Calculated properties

Calculations on HfZr3C4 [Pm-3m] (-2% uniaxial strain along [111]) with SevenNet-0 (machine-learned potential) yield a strain energy per atom of 5.168 meV atom⁻¹ and an axial stress under uniaxial loading (tensile positive) of -6.294 GPa.
With PBE+D3(BJ), we obtain for monoclinic Mo₂W₂SeS₇ [Cm] (under biaxial strain of +3% in the (100) plane, other dimensions fixed) a strain energy per atom of 25.87 meV atom⁻¹ and an average in-plane stress (σxx + σyy)/2 (tensile > 0) of 7.632 GPa.
With GFN1-xTB (tight binding), we obtain for Cu [Fm-3m] (-1% biaxial strain in the (001) plane) a strain energy per atom of 0.539 meV atom⁻¹ and an average in-plane stress (σxx + σyy)/2 (tensile > 0) of -0.696 GPa.
Calculations on orthorhombic PZT 50/50 [Pmm2] (+0.8% isotropic strain within the (001) plane) with SevenNet-l3i5+D3(BJ) (machine-learned potential) yield a strain energy per atom of -0.590 meV atom⁻¹ and an average in-plane stress (σxx + σyy)/2 (tensile > 0) of 0.387 GPa.
With PET-MAD-S 1.6 (machine-learned potential), we obtain for tetragonal Nb₂Hf₃O₁₀ [I4/mmm] (+2.4% isotropic strain within the (001) plane) a strain energy per atom of 23.45 meV atom⁻¹ and an average in-plane stress (σxx + σyy)/2 (tensile > 0) of 14.43 GPa.
Calculations on a sheet of GeBiSbTe4 (+0.5% biaxial strain in its plane) with PBE yield a strain energy per atom of 0.314 meV atom⁻¹ and an average in-plane stress (tensile positive) of 0.510 N/m.
Calculations on trigonal AlSc₂N₃ [P-3m1] (+1.6% uniaxial strain parallel to [0001]) with CHGNet 0.3.0+D3(BJ) (machine-learned potential) yield a strain energy per atom of 2.371 meV atom⁻¹ and an axial stress under uniaxial loading (tensile positive) of 4.521 GPa.
With SevenNet-0+D3(BJ) (machine-learned potential), we obtain for W3MoS8 [P-6m2] (+0.75% shear strain between [1-100] and [0001]) a strain energy per atom of 0.047 meV atom⁻¹ and a shear component of the stress tensor of 0.117 GPa.
Calculations on CdZnGe4O10 [Amm2] (-1.6% biaxial strain in the (001) plane) with PBEsol yield a strain energy per atom of 3.568 meV atom⁻¹ and an average in-plane stress (σxx + σyy)/2 (tensile > 0) of -2.989 GPa.
With PET-MAD-S 1.6 (machine-learned potential), we obtain for a 2D slab of Ga₄TeSeS₂ (under an in-plane biaxial strain of +1%) a strain energy per atom of 1.739 meV atom⁻¹ and an average in-plane stress (tensile positive) of 0.891 N/m.
Calculations on Ba3HfZr2O9 [Cmmm] (+1% biaxial strain in the (001) plane, other dimensions held) with PBE yield a strain energy per atom of 3.133 meV atom⁻¹ and an average in-plane stress (σxx + σyy)/2 (tensile > 0) of 3.546 GPa.
Calculations on orthorhombic NbTiO₄ [Cmmm] (under biaxial strain of -3% in the (100) plane, other dimensions fixed) with PET-OMAD-S (machine-learned potential) yield a strain energy per atom of 40.11 meV atom⁻¹ and an average in-plane stress (σxx + σyy)/2 (tensile > 0) of -21.18 GPa.
Calculations on orthorhombic Cd₃SSeTe [Imm2] (+1% isotropic strain within the (001) plane) with PET-OMAD-S (machine-learned potential) yield a strain energy per atom of 0.843 meV atom⁻¹ and an average in-plane stress (σxx + σyy)/2 (tensile > 0) of 0.475 GPa.
With PET-OMAD-S (machine-learned potential), we obtain for trigonal Ti₃CN₂ [P-3m1] (+1% isotropic strain within the (11-20) plane) a strain energy per atom of 3.195 meV atom⁻¹ and an average in-plane stress (σxx + σyy)/2 (tensile > 0) of 5.287 GPa.
Calculations on orthorhombic ordered W₀.₅Mo₀.₅ [Cmmm] (under biaxial strain of +4.5% in the (010) plane, other dimensions fixed) with EAM (force field) yield a strain energy per atom of 122.2 meV atom⁻¹ and an average in-plane stress (σxx + σyy)/2 (tensile > 0) of 24.95 GPa.
With r2SCAN, we obtain for rhombohedral SnMg₂SiO₆ [R3] (+2.4% uniaxial strain parallel to [0001]) a strain energy per atom of 4.608 meV atom⁻¹ and an axial stress under uniaxial loading (tensile positive) of 6.084 GPa.
Calculations on monoclinic SnSiGeAs₄ [P2] (-0.5% isotropic strain within the (001) plane) with PBE yield a strain energy per atom of 0.314 meV atom⁻¹ and an average in-plane stress (σxx + σyy)/2 (tensile > 0) of -0.407 GPa.
Calculations on a 2D slab of bismuth telluride (under an in-plane biaxial strain of -1%) with PBEsol yield a strain energy per atom of 1.769 meV atom⁻¹ and an average in-plane stress (tensile positive) of -0.742 N/m.
With MACE-MPA-0+D3(BJ) (machine-learned potential), we obtain for cubic Ga₄ZnCdO₈ [F-43m] (uniaxial [110] strain of +2.4%, laterally clamped) a strain energy per atom of 5.127 meV atom⁻¹ and an axial stress under uniaxial loading (tensile positive) of 6.024 GPa.
With PBEsol0, we obtain for SnF2 [P41212] (-1% biaxial strain in the (110) plane) (remark: doubtful: it includes the strain energy of another functional's geometry) a strain energy per atom of -2.356 meV atom⁻¹.
Calculations on tetragonal WVGe₂Si₂ [P4/mmm] (-1% isotropic strain within the (001) plane) with SevenNet-0 (machine-learned potential) yield a strain energy per atom of 2.169 meV atom⁻¹ and an average in-plane stress (σxx + σyy)/2 (tensile > 0) of -2.495 GPa.
Calculations on WMo3S8 [Cm] (+1% uniaxial strain along [001]) with PBE+D3(BJ) yield a strain energy per atom of 1.162 meV atom⁻¹ and an axial stress under uniaxial loading (tensile positive) of 2.145 GPa.
Calculations on tetragonal ordered Hf₀.₂₅Zr₀.₇₅O₂ [P-4m2] (+1.6% isotropic strain within the (001) plane) with PW91 yield a strain energy per atom of 9.723 meV atom⁻¹ and an average in-plane stress (σxx + σyy)/2 (tensile > 0) of 8.237 GPa.
With rigid-ion Morse (force field), we obtain for LiNbO3-type zinc metagermanate (+2% isotropic strain within the (10-10) plane) a strain energy per atom of 10.03 meV atom⁻¹ and an average in-plane stress (σxx + σyy)/2 (tensile > 0) of 8.224 GPa.
With MACE-MPA-0 (machine-learned potential), we obtain for cubic zinc telluride [F-43m] (+0.75% isotropic strain within the (001) plane) a strain energy per atom of 0.566 meV atom⁻¹ and an average in-plane stress (σxx + σyy)/2 (tensile > 0) of 0.403 GPa.
Calculations on rhombohedral CaSrSTe [R3m] (uniaxial [0001] strain of +2%, laterally clamped) with PBE yield a strain energy per atom of 2.310 meV atom⁻¹ and an axial stress under uniaxial loading (tensile positive) of 1.418 GPa.
Calculations on trigonal AlGaCu₂O₄ [P-3m1] (-2% isotropic strain within the (0001) plane) with MACE-MPA-0+D3(BJ) (machine-learned potential) yield a strain energy per atom of 8.366 meV atom⁻¹ and an average in-plane stress (σxx + σyy)/2 (tensile > 0) of -6.670 GPa.
Calculations on rutile titanium dioxide [P4₂/mnm] (+4.5% uniaxial strain parallel to [110]) with LDA yield a strain energy per atom of 25.05 meV atom⁻¹ and an axial stress under uniaxial loading (tensile positive) of 17.05 GPa.
Calculations on rhombohedral Zn₅MgO₆ [R3] (+1.5% isotropic strain within the (10-10) plane) with MACE-MPA-0+D3(BJ) (machine-learned potential) yield a strain energy per atom of 3.102 meV atom⁻¹ and an average in-plane stress (σxx + σyy)/2 (tensile > 0) of 2.770 GPa.
With LDA, we obtain for w-indium nitride (-2.25% isotropic strain within the (10-10) plane) a strain energy per atom of 11.22 meV atom⁻¹ and an average in-plane stress (σxx + σyy)/2 (tensile > 0) of -5.245 GPa.
Calculations on beta-quartz silica (+1.5% isotropic strain within the (10-10) plane) with MACE-MPA-0 (machine-learned potential) yield a strain energy per atom of 4.210 meV atom⁻¹ and an average in-plane stress (σxx + σyy)/2 (tensile > 0) of 3.208 GPa.
With PBE, we obtain for Nb3MoSe8 [Pmm2] (-1.5% biaxial strain in the (010) plane) (remark: doubtful: it includes the strain energy of another functional's geometry) a strain energy per atom of 8.313 meV atom⁻¹.